Simulation summary

Formula, Space group, Case, Functional, Result
InAgP2Se6, P-31c, As at the Se position, r2SCAN+rVV10 with HSE06 band edges, charge-state transition level (-/0) referenced to the VBM 0.87 eV; charge-state transition level (-/0) under the CBM 0.57 eV
Mg3Si6P8, P4332, "Se at the P position, reduced coordinates (0.11, 0.14, 0.38), position 24e", r2SCAN with HSE06 band edges, ZPL energy for hole capture by the -1 charge state 1.93 eV; Franck–Condon shift for hole capture at charge -1 0.68 eV; mean energy of the phonons coupled to hole capture by a centre of charge -1 23 meV; lower bound on the HR factor for hole capture at charge -1 29.5; classical barrier ΔEb for non-radiative hole capture in the -1 charge state 0.58 eV; peak emission energy Eem for hole capture at charge -1 (if radiative) 1.26 eV
YDy2K3Te6, C2/m, "neutral missing Te atom, Wyckoff position 4i (0.24, 0, 0.71), Te-rich limit", r2SCAN+rVV10, formation energy E_f 4.52 eV
Ga1.75Y0.25O3, C2/m, random alloy, hybrid DFT (HSE06), calculated E_gap with SO coupling 4.09 eV